| Compound | Symmetry | Method | Result |
|---|---|---|---|
| orthorhombic intermetallic V12Ga3Al | Pmmm | DFT-r2SCAN | max. atomic-sphere spin moment ms 1.25 μ_B |
| orthorhombic InAl4Sb5 (indium aluminum antimonide) | Imm2 | DFT-HSE06 | calculated Eg 1.60 eV |
| monoclinic C10H8Cl2N2OPb | C2 | r²SCAN+rVV10 | hole effective mass along the b axis 4.3 m0 |
| ZrMn2Ge2 | I4/mmm | DFT-r2SCAN | magnetization 0.73 T; spin polarisation P(EF) 4 % |
| hexagonal La3NpO6Cl3 | P63/m | DFT-r2SCAN | modulus of the Np atomic spin moment with SO coupling 0.95 μ_B |
| orthorhombic Li2Nd2Ge3 (lithium neodymium germanide) | Cmcm | DFT-r2SCAN | Vzz(Li) -0.06 ×10²¹ V/m²; lithium electric field gradient (EFG) asymmetry parameter 0.48; Li NQCC (absolute value) 0.059 MHz; highest Li NQR frequency 0.031 MHz |
| trigonal Mn2I3Br | P3m1 | r²SCAN+U+rVV10 | modulus of the Mn atomic spin moment with SO coupling 4.60 μ_B |
| tetragonal intermetallic Er3Al2 | P42/mnm | DFT-r2SCAN | NN Al–Al separation 2.73 Å; dNN(Er–Al) 3.03 Å |
| tetragonal intermetallic Mg3CuAu4 | P4/mmm | DFT-r2SCAN | single-crystal elastic constant C11 119 GPa; single-crystal elastic constant C12 96.2 GPa; single-crystal elastic constant C13 96.1 GPa; single-crystal elastic constant C33 119 GPa; single-crystal elastic constant C44 59.1 GPa; single-crystal elastic constant C66 61.2 GPa |
| Sc6SnAs2S3 | C2/m | DFT-r2SCAN | Im ε_inter at ħω = 0.5 eV 19; Im ε_inter at ħω = 0.75 eV 11; Im ε_inter at ħω = 1 eV 9.2; Im ε_inter at ħω = 1.25 eV 8.5; Im ε_inter at ħω = 1.5 eV 9.4; Im ε_inter at ħω = 2 eV 11 |
| triclinic silica (SiO2) | P-1 | DFT-r2SCAN | dNN(Si–O) 1.60 Å |
| D023 Cu3Zn | I4/mmm | DFT-r2SCAN | Cu 3d electron count per atom (filled states) 9.8; occupied Cu 3d band centre relative to EF -3.22 eV; Zn 3d electron count per atom (filled states) 10; occupied Zn 3d band centre relative to EF -7.71 eV |